When an O atom (of a hydroxyl; neighbours Ga at 1.86 Å (which has 4 O), Zn at 2.02 Å (4 O); H at 0.986 Å; 0.99 Å from the defect) at interstitial H (charge +1; as a hydroxyl; nearest metals Ga at 2.3 Å, Ga at 2.3 Å, Zn at 2.4 Å, Ga at 2.7 Å and Zn at 3.0 Å) in a-GaZnO (Ga:Zn = 1:1) is calculated with r²SCAN with half a core hole (remark: such values missed their lab check; a learned potential made the glass; includes a lasting rearrangement of the glass), the shift of the onset of the O K-edge absorption (relative to the same atom without the defect) is 1.37 eV and the shift of the centroid of the O K-edge absorption (relative to the same atom without the defect) is 1.19 eV.
We ran PBEsol on HSE06 geometries on an Al-for-Hf substitution next to the O vacancy (Al_Hf–V_O) in orthorhombic hafnium oxide (HfO₂) in Pca2₁, orthorhombic (charge 0, spin 1/2, on the O site with 4 Hf at a mean 2.18 Å, about C1 symmetry, nucleus: O with 4 Hf at 2.12 to 2.32 Å, 4.12 Å from the atom with the most spin) (remark: the electron may be partly the host's own) and found that its isotropic ¹⁷O hyperfine coupling a is -6.17 MHz, its axial ¹⁷O hyperfine coupling b (A∥ = a + 2b) is -2.65 MHz and its net spin on the atom (in its Voronoi cell) is 0.049 electrons.
When Zr migration by the vacancy mechanism in RuTi in Pm-3m (starting from Zr on Ru's site and a vacancy of Ru, whose lowest pair has Zr moved to Ti's site, rich limits set by the pure elements or spontaneous vacancies, ignoring other compounds) is calculated with RPBE on r²SCAN geometries (remark: the same calculation in r2SCAN missed its lab check; a structure wasn't relaxed in its final electronic state; may not be converged with the cell's size; an upper bound; diffusion in real samples may be far faster), the activation energy of diffusion with equilibrium vacancies (Ru-rich) is 6.14 eV and the activation energy of diffusion with equilibrium vacancies (Ti-rich) is 4.66 eV.
When O at a substitutional site next to S at a substitutional site (O_C–S_C) in diamond (carbon) (energetically preferred configuration in each charge state) is calculated with DD-r²SCAN, the transition level above valence band (+2/+1) is 1.27 eV, the pressure coefficient of the transition level's height above the valence band (+2/+1) is 8 meV/GPa and the pressure coefficient of the transition level's depth below the conduction band (+2/+1) is -3 meV/GPa.